DFT results

crystal, case, method, remark, "Ga 1s binding energy shift in the initial-state approximation, relative to the Ga mean in the pristine film [eV]", "Ga 1s BE shift (initial state only, same atom, defective minus pristine) [eV]"
amorphous InGaZnO_x (In/Ga/Zn molar ratio 2/1/1), "Ga atom (bonded to 4 O; 2.65 Å from the defect) at interstitial H (charge +1; as a hydroxyl; nearest metals In at 2.5 Å, Ga at 2.7 Å, In at 2.7 Å, In at 2.8 Å and In at 3.1 Å)", r2SCAN, "not checked against measurements; a learned potential made the glass; without the cell's charged background, about 0.2 eV higher per unit of positive charge; with the core hole its sign may differ", 0.03, 0.17
a-InGaO (In:Ga = 1:5), "Ga atom (bonded to 4 O; 3.69 Å from the defect) at interstitial H (charge +1; as a hydroxyl; nearest metals Ga at 2.3 Å, Ga at 2.6 Å, Ga at 2.6 Å, Ga at 2.7 Å and Ga at 2.9 Å)", r2SCAN, "not checked against measurements; a learned potential made the glass; without the cell's charged background, about 0.2 eV higher per unit of positive charge; with the core hole its sign may differ", 0.27, 0.06
a-InGaZnO4 at a low density of 5.24 g/cm³, "Ga atom (neighbours O at 1.75, 1.80 and 1.80 Å; nearest metal Zn at 2.78 Å; 2.29 Å from the defect) at an O vacancy (charge +2; the missing O was bonded to 2 Ga and 1 Zn; nearest metals Ga at 2.3 Å, Ga at 2.8 Å, Zn at 3.4 Å and In at 4.0 Å)", r2SCAN, "not checked against measurements; a learned potential made the glass; without the cell's charged background, about 0.2 eV higher per unit of positive charge; with the core hole its sign may differ", 0.97, 1.37
amorphous InGaZnO_x (In/Ga/Zn molar ratio 4/1/1), "Ga atom (bonded to 5 O; 3.75 Å from the defect) at interstitial H (charge -1; as a hydroxyl; nearest metals Zn at 2.3 Å, In at 2.5 Å, In at 2.6 Å, In at 2.6 Å and In at 2.8 Å)", r2SCAN, "not checked against measurements; a learned potential made the glass; it may ionize in a larger cell; metals trap two of the electrons, and in HSE06 such forms are almost never as stable as charge +1; without the cell's charged background, about 0.2 eV higher per unit of positive charge; with the core hole its sign may differ", 0.18, -0.01
amorphous In-Ga-Zn oxide (In:Ga:Zn = 1:3:2), "Ga atom (bonded to 4 O; 3.86 Å from the defect) at an O vacancy holding one H (charge +1; as H on metal; the missing O was bonded to 2 Ga and 1 Zn; nearest metals Ga at 1.7 Å, Zn at 1.9 Å, Ga at 2.1 Å, Ga at 2.9 Å and In at 3.5 Å)", r2SCAN, "not checked against measurements; a learned potential made the glass; without the cell's charged background, about 0.2 eV higher per unit of positive charge; with the core hole its sign may differ", 0.14, -0.04
a-InGaO (In:Ga = 1:2), "Ga atom (with a share of the trapped electrons; neighbours O at 1.89, 1.90 and 1.95 Å; nearest metal In at 2.62 Å; 3.42 Å from the defect) at interstitial H (charge -1; as a hydroxyl; nearest metals Ga at 2.3 Å, Ga at 2.6 Å, Ga at 2.7 Å, In at 2.8 Å and Ga at 3.1 Å)", r2SCAN, "not checked against measurements; a learned potential made the glass; metals trap two of the electrons, and in HSE06 such forms are almost never as stable as charge +1; includes a lasting rearrangement of the glass; without the cell's charged background, about 0.2 eV higher per unit of positive charge; with the core hole its sign may differ", -0.12, -0.16
amorphous-phase Ga2O3, "Ga atom (bonded to 4 O; 3.78 Å from the defect) at interstitial H (charge -1; as a hydroxyl; nearest metals Ga at 2.4 Å, Ga at 2.7 Å, Ga at 2.8 Å, Ga at 2.9 Å and Ga at 3.1 Å)", r2SCAN, "not checked against measurements; a learned potential made the glass; metals trap two of the electrons, and in HSE06 such forms are almost never as stable as charge +1; without the cell's charged background, about 0.2 eV higher per unit of positive charge; with the core hole its sign may differ", 0.14, 0.01
amorphous InGaZnO_x (In/Ga/Zn molar ratio 2/2/1), "Ga atom (bonded to 5 O; to 4 O without the defect; 2.58 Å from the defect) at interstitial H (charge -1; as a hydroxyl; nearest metals Ga at 2.4 Å, Zn at 2.4 Å, Ga at 2.6 Å, In at 2.8 Å and Zn at 2.9 Å)", r2SCAN, "not checked against measurements; a learned potential made the glass; it may ionize in a larger cell; metals trap two of the electrons, and in HSE06 such forms are almost never as stable as charge +1; without the cell's charged background, about 0.2 eV higher per unit of positive charge; with the core hole its sign may differ", 0.13, 0.33